Computed values

Crystal & Space group & Functional & Volume [Å³ per atom] \\
\hline
MgSn2Zn3S3Se3 & P31m & PBE & 26.1 \\